DFT results

Crystal & Space group & Case & Functional & Result \\
\hline
TaCr$_{2}$Te$_{6}$ & C2/m, no. 12 & - & r2SCAN+rVV10 & average Cr Bader charge 0.95 e; average Ta Bader charge 1.42 e; average Te Bader charge -0.55 e \\
Sn$_{12}$CaNa$_{10}$ & I-43m, no. 217 & - & r²SCAN & r2SCAN band gap without spin-orbit coupling 0.95 eV \\
SnPd$_{4}$Mg & C2/m, no. 12 & - & r²SCAN & 450 nm reflectance 45 %; 550 nm reflectance 55 %; 633 nm reflectance 61 %; 650 nm reflectance 62 % \\
SnGa$_{4}$Au$_{3}$Ba$_{2}$ & P-4m2, no. 115 & - & r²SCAN & number of electrons in occupied 5p states per Ba atom 6.0; mean energy of the filled barium 5p states measured from the Fermi level -13.51 eV; number of electrons in occupied 5d states per Au atom 9.6; mean energy of the filled gold 5d states measured from the Fermi level -4.84 eV; number of electrons in occupied 4s states per Ga atom 1.4; mean energy of the filled gallium 4s states measured from the Fermi level -6.04 eV \\
C13H11CoNO6 & P-1, No. 2 & - & r2SCAN+rVV10 & in-plane m$_{e}$* 18 m0; electron density-of-states effective mass 11 m0; 300 K effective density of conduction-band states N$_{C}$ 9e+20 cm⁻³; gap to the next-higher conduction band in the same spin channel 0.01 eV; energy of the opposite-spin conduction band minimum above the CBM 0.27 eV; m*$_{DOS}$,h 11 m0 \\
C$_{6}$H$_{8}$N$_{2}$O$_{4}$ & P2$_{1}$/c, no. 14 & - & r2SCAN+rVV10 shifted to the HSE06 gap & n$_{∞}$ 1.64; high-frequency dielectric constant 2.68; optical constant n at 589 nm 1.66; long-wavelength refractive-index anisotropy 0.284; birefringence (λ = 589 nm) 0.307; reciprocal dispersive power 36 \\
ThAs8O18 & C2/c & - & r²SCAN & average Bader volume per Th atom 17.0 Å³; average Bader volume per As atom 12.6 Å³; average Bader volume per O atom 15.8 Å³ \\
palladium difluoride & Pbca, no. 61 & - & r²SCAN & magnetization M 0.00 μB per atom \\
RbCl$_{3}$ & Pnma, no. 62 & - & r2SCAN+rVV10 shifted to the HSE06 gap & refractive index n$_{a}$ at 589 nm 2.26; real part of the refractive index for E ∥ b at 589 nm 1.58; refractive index for 589 nm light polarised parallel to the c-axis 2.10 \\
W$_{2}$AgEuO$_{8}$ & C2/m, no. 12 & 151Eu Mössbauer spectroscopy & r²SCAN & isomer shift (IS) at the Eu site relative to EuF$_{3}$ 1.2 mm/s \\
BaNi4Sb2 & R-3m & - & r²SCAN & volume 18.9 Å3/atom \\
ScPdAgGa & F-43m & - & r²SCAN & volume 16.7 Å3/atom \\
OsUCsO$_{6}$ & Imma, no. 74 & - & r2SCAN shifted to the HSE06 gap & n$_{∞}$ 2.59; high-frequency dielectric constant 6.71; optical constant n at 589 nm 3.99; long-wavelength refractive-index anisotropy 0.745; birefringence (λ = 589 nm) 3.148; direct absorption onset at α = 1 μm⁻¹ 1.93 eV \\
Ba2HoNbO6 & Fm-3m & - & r²SCAN & principal component of the electric field gradient at the barium site 0.00 ×10²¹ V/m²; principal component of the electric field gradient at the holmium site 0.00 ×10²¹ V/m²; principal component of the electric field gradient at the niobium site 0.00 ×10²¹ V/m²; principal component of the electric field gradient at the oxygen site -1.16 ×10²¹ V/m²; asymmetry parameter η of the O EFG tensor 0.00; magnitude of the O quadrupole coupling constant 0.721 MHz \\
SrPaMo2O8 & I-4 & - & r2SCAN+U & saturation magnetic polarisation J$_{s}$ 0.22 T \\
CoIn2 & P-1 & - & r²SCAN & average Co Bader charge -0.34 e; average In Bader charge 0.17 e \\
RhRuZr$_{2}$ & P4/mmm, no. 123 & - & r²SCAN & reflectance trough wavelength 480 nm; minimum reflectance of the dip 42 % \\
WTa$_{2}$Te$_{6}$ & C2/m, no. 12 & - & r2SCAN+rVV10 & principal component of the electric field gradient at the tantalum site -16.4 ×10²¹ V/m²; asymmetry parameter η of the Ta EFG tensor 0.52; magnitude of the Ta quadrupole coupling constant 1260 MHz; highest pure quadrupole resonance frequency of tantalum 262 MHz; principal component of the electric field gradient at the tungsten site -18.1 ×10²¹ V/m²; asymmetry parameter η of the W EFG tensor 0.73 \\
IrRhNi$_{6}$ & P-6m2, no. 187 & - & r²SCAN & volume 11.6 Å3/atom \\
ScTe$_{3}$ & P2$_{1}$/m, no. 11 & - & r2SCAN+rVV10 & L* (CIELAB colour) 67; CIELAB a* (+ red, − green) 7; CIELAB b* 0.00; CIELAB chroma 7 \\
Al$_{3}$Ga$_{2}$Hf & P-4m2, no. 115 & - & r²SCAN & interband contribution to ε$_{2}$ at 0.5 eV 83; interband contribution to ε$_{2}$ at 0.75 eV 32; interband contribution to ε$_{2}$ at 1 eV 22; interband contribution to ε$_{2}$ at 1.25 eV 23; interband contribution to ε$_{2}$ at 1.5 eV 31; interband contribution to ε$_{2}$ at 2 eV 32 \\
Zr$_{4}$CO & P2/m, no. 10 & - & r²SCAN & maximum ρλ over the transport axes 24.0 ×10⁻¹⁶ Ω m²; current spin polarization 17 % \\
RhV2Se4 & C2/m & - & r²SCAN & maximum spin moment within an atomic sphere 1.82 Bohr magnetons \\
Ca2Au5Ge2 & P4/mmm & - & r²SCAN & DOS at E$_{F}$ 0.25 per eV per atom \\